First-principles data

second transition state in the aqueous oxidation of the Si-Si bond of SiF3-SiH2PH2 (a cluster model of phosphorus-doped silicon) by peracetic acid, 3 further explicit waters, etchant at 1 mol/L, multistep oxidation; at this point: 2 Si-O bonds form, Si-Si breaks and O-O breaks / ωB97M-V/SMD//B3LYP-D4 / Si-Si Wiberg bond order (bond to the leaving group): 0.66 / intrinsic atomic orbital charge on the central Si: 1.75 e / intrinsic atomic orbital charge on the leaving Si: 0.34 e / Si-O Wiberg bond order (forming bond): 0.05
second transition state in the aqueous oxidation of the Si-Si bond of SiH(OH)-Si on an edge of a ten-atom cage cut from silicon and capped with H, as on a (100) face (a cluster model of silicon) by H2O2 with HF, 3 further explicit waters, etchant at 1 mol/L, its parts already together, multistep oxidation; at this point: Si-O forms, Si-Si breaks, O-O breaks and 3 H transfers / ωB97M-V/SMD//B3LYP-D4 / Si-Si Wiberg bond order (bond to the leaving group): 0.68 / intrinsic atomic orbital charge on the central Si: 0.88 e / intrinsic atomic orbital charge on the leaving Si: -0.01 e
second intermediate in the aqueous cleavage of the Si-Si bond of SiF3-SiH2PH2 (a cluster model of phosphorus-doped silicon) by HF2⁻, 3 further explicit waters, etchant at 1 mol/L, associative path; at this point: adduct / ωB97M-V/SMD//B3LYP-D4 / Si-Si Wiberg bond order (bond to the leaving group): 0.78 / intrinsic atomic orbital charge on the central Si: 1.73 e / intrinsic atomic orbital charge on the leaving Si: 0.20 e
TS1 for HF2⁻-induced cleavage of the Si-Si bond of the Si cluster model Si(SiH3)F2-SiH3 in water, 6 further explicit waters, etchant at 1 mol/L, associative path; at this point: Si-F forms / ωB97M-V/SMD//B3LYP-D4 / Si-Si Wiberg bond order (bond to the leaving group): 0.94 / intrinsic atomic orbital charge on the central Si: 1.16 e / intrinsic atomic orbital charge on the leaving Si: 0.35 e / Si-F Wiberg bond order (forming bond): 0.17